Simulation summary

Within r²SCAN-D4//ωB97X-D3(BJ), the gas-phase dissociative ionization e⁻ + V(O)H3 → V(O)H2 + H⁺ + 2 e⁻ (remark: not checked against measurements) is found to have a 0 K thermochemical threshold energy of 15.87 eV.
Within B2GP-PLYP-D3(BJ)//ωB97X-D3(BJ), the gas-phase ion-pair formation e⁻ + Mn(MeCp)(CO)3 → Mn(MeCp)(CO)2⁻ + CO⁺ + e⁻ (remark: not checked against measurements; the double hybrid and the other functionals disagree; spin-contaminated) is found to have a 0 K thermochemical threshold energy of 16.45 eV.
the gas-phase dissociative electron attachment e⁻ + AlMe2(CH2SiMe3) → AlMe(CH2SiMe3) + CH3⁻ was studied in PBE0-D3(BJ)//ωB97X-D3(BJ) (remark: not checked against measurements), where its 0 K thermochemical threshold energy equals 3.47 eV.
the gas-phase DEA reaction NH<sub>2</sub>Cl + e⁻ → NH<sub>2</sub>⁻ + Cl was studied in CCSD(T)//ωB97X-D3(BJ) (remark: not checked against measurements), where its 0 K thermochemical threshold energy equals 1.79 eV.
Within CCSD(T)//ωB97X-D3(BJ), the ionizing collision of an electron with a free GaF<sub>2</sub>Cl molecule producing GaFCl + F⁺ + 2e (remark: not checked against measurements) is found to have a 0 K thermochemical threshold energy of 22.60 eV.
the gas-phase dissociative ionization e⁻ + Ta(NtBu)(NEt2)2 → Ta(NEt2)2 + NtBu⁺ (rearranged) + 2 e⁻ was studied in ωB97M-V//ωB97X-D3(BJ) (remark: not checked against measurements), where its 0 K thermochemical threshold energy equals 11.86 eV.
Within CCSD(T)//ωB97X-D3(BJ), the ionizing collision of an electron with a free NH<sub>2</sub>Br molecule producing NH<sub>2</sub> + Br⁺ + 2e (remark: not checked against measurements) is found to have a 0 K thermochemical threshold energy of 13.78 eV.
the reaction VBr<sub>4</sub>(g) + e⁻ → VBr<sub>3</sub>⁺(g) + Br(g) + 2e⁻ was studied in r²SCAN-D4//ωB97X-D3(BJ) (remark: not checked against measurements), where its 0 K thermochemical threshold energy equals 11.39 eV.
the electron-induced heterolytic cleavage CoF<sub>2</sub>(NH<sub>2</sub>) → CoF(NH<sub>2</sub>)⁺ + F⁻ in the gas phase was studied in B2GP-PLYP-D3(BJ)//ωB97X-D3(BJ) (remark: not checked against measurements; a ground state's spin is unsure), where its 0 K thermochemical threshold energy equals 9.18 eV.
Within PBE0-D3(BJ)//ωB97X-D3(BJ), the gas-phase ion-pair formation e⁻ + RhCp(N2) → RhCp⁻ + N2⁺ + e⁻ (remark: not checked against measurements; a ground state's spin is unsure) is found to have a 0 K thermochemical threshold energy of 16.02 eV.
Within ωB97M-V//ωB97X-D3(BJ), the gas-phase dissociative electron attachment e⁻ + NbEtCl4 → NbEtCl3⁻ + Cl (remark: not checked against measurements) is found to have a 0 K thermochemical threshold energy of 0.95 eV.
Within B2GP-PLYP-D3(BJ)//ωB97X-D3(BJ), the reaction Ga(OAc)<sub>2</sub>(g) + e⁻ → Ga(OAc)⁺(g) + OAc(g) + 2e⁻ (remark: not checked against measurements) is found to have a 0 K thermochemical threshold energy of 11.24 eV.
the gas-phase dissociative electron attachment e⁻ + InMe(OtBu) → InMe + OtBu⁻ was studied in PBE0-D3(BJ)//ωB97X-D3(BJ) (remark: not checked against measurements), where its 0 K thermochemical threshold energy equals 0.23 eV.
Within PBE0-D3(BJ)//ωB97X-D3(BJ), the gas-phase dissociative electron attachment e⁻ + In(NMe2) → In⁻ + NMe2 (remark: not checked against measurements; an atom's spin-orbit lowering may be too small) is found to have a 0 K thermochemical threshold energy of 1.98 eV.
the gas-phase dissociative electron attachment e⁻ + Ru(CO)2(PMe3) → Ru(CO)(PMe3)⁻ + CO was studied in PBE0-D3(BJ)//ωB97X-D3(BJ) (remark: not checked against measurements), where its 0 K thermochemical threshold energy equals 1.51 eV.
the gas-phase dissociative electron attachment e⁻ + CF3OCF3 → CF3O⁻ + CF3 (parent molecule: bis(trifluoromethyl) ether) was studied in CCSD(T)//ωB97X-D3(BJ) (remark: not checked against measurements), where its 0 K thermochemical threshold energy equals 0.10 eV.
the electron-induced heterolysis SnH<sub>2</sub>(NH<sub>2</sub>)<sub>2</sub> → SnH<sub>2</sub>(NH<sub>2</sub>)⁺ + NH<sub>2</sub>⁻ in the gas phase was studied in PBE0-D3(BJ)//ωB97X-D3(BJ) (remark: not checked against measurements), where its 0 K thermochemical threshold energy equals 9.40 eV.
gas-phase negative ion formation via e⁻ + SBr<sub>2</sub> → SBr + Br⁻ was studied in B2GP-PLYP-D3(BJ)//ωB97X-D3(BJ) (remark: not checked against measurements), where its 0 K thermochemical threshold energy equals -1.24 eV.
Within PBE0-D3(BJ)//ωB97X-D3(BJ), the gas-phase dissociative electron attachment e⁻ + Zr(OtBu)4 → Zr(OtBu)3⁻ + OtBu (remark: not checked against measurements) is found to have a 0 K thermochemical threshold energy of 4.64 eV.
the gas-phase dissociative electron attachment e⁻ + Cu(OH)(Me-amd) → Cu(Me-amd)⁻ (rearranged) + OH (Me-amd: N,N'-dimethylacetamidinato) was studied in r²SCAN-D4//ωB97X-D3(BJ) (remark: not checked against measurements; the double hybrid and the other functionals disagree), where its 0 K thermochemical threshold energy equals 2.47 eV.
Within B2GP-PLYP-D3(BJ)//ωB97X-D3(BJ), the gas-phase dissociative ionization e⁻ + W(vinyl)Cl5 → WCl5⁺ + C2H3 + 2 e⁻ (remark: not checked against measurements) is found to have a 0 K thermochemical threshold energy of 10.02 eV.
Within ωB97M-V//ωB97X-D3(BJ), the reaction Zn(OH)<sub>2</sub>(g) + e⁻ → Zn(OH)(g) + OH⁻(g) (remark: not checked against measurements) is found to have a 0 K thermochemical threshold energy of 2.49 eV.
Within ωB97M-V//ωB97X-D3(BJ), the electron-induced heterolytic cleavage RhFCl<sub>2</sub> → RhFCl⁺ + Cl⁻ in the gas phase (remark: not checked against measurements; a ground state's spin is unsure) is found to have a 0 K thermochemical threshold energy of 8.88 eV.
the gas-phase dissociative electron attachment e⁻ + GeMe(OMe)2 → GeMe(OMe)⁻ + OCH3 was studied in B2GP-PLYP-D3(BJ)//ωB97X-D3(BJ) (remark: not checked against measurements), where its 0 K thermochemical threshold energy equals 1.85 eV.
the gas-phase dissociative electron attachment e⁻ + TeH(SH) → Te(SH) + H⁻ was studied in ωB97M-V//ωB97X-D3(BJ) (remark: not checked against measurements), where its 0 K thermochemical threshold energy equals 1.79 eV.
Within CCSD(T)//ωB97X-D3(BJ), the gas-phase dissociative electron attachment e⁻ + BH(OMe)2 → B(OMe)2 + H⁻ (remark: not checked against measurements) is found to have a 0 K thermochemical threshold energy of 3.85 eV.
Within PBE0-D3(BJ)//ωB97X-D3(BJ), the gas-phase DEA reaction SbCl<sub>5</sub> + e⁻ → SbCl<sub>4</sub>⁻ + Cl (remark: not checked against measurements) is found to have a 0 K thermochemical threshold energy of -2.02 eV.
Within r²SCAN-D4//ωB97X-D3(BJ), the gas-phase dissociative electron attachment e⁻ + IrMeCl → IrMe⁻ + Cl (remark: not checked against measurements; a ground state's spin is unsure) is found to have a 0 K thermochemical threshold energy of 2.36 eV.
Within B2GP-PLYP-D3(BJ)//ωB97X-D3(BJ), the gas-phase ion-pair formation e⁻ + GeH2Ph → GeH2⁻ + Ph⁺ + e⁻ (remark: not checked against measurements) is found to have a 0 K thermochemical threshold energy of 9.88 eV.
the gas-phase dissociative electron attachment e⁻ + La(iPr-fmd)2 → La(iPr-fmd) + iPr-fmd⁻ (iPr-fmd: N,N'-diisopropylformamidinato) was studied in ωB97M-V//ωB97X-D3(BJ) (remark: not checked against measurements; a ground state's spin is unsure), where its 0 K thermochemical threshold energy equals 2.70 eV.
the gas-phase dissociative ionization e⁻ + SnH3(tBu) → SnH3 + tBu⁺ + 2 e⁻ was studied in r²SCAN-D4//ωB97X-D3(BJ) (remark: not checked against measurements), where its 0 K thermochemical threshold energy equals 8.94 eV.
the gas-phase dissociative electron attachment e⁻ + TiCl2(NEt2) → TiCl(NEt2) + Cl⁻ was studied in PBE0-D3(BJ)//ωB97X-D3(BJ) (remark: not checked against measurements), where its 0 K thermochemical threshold energy equals 1.24 eV.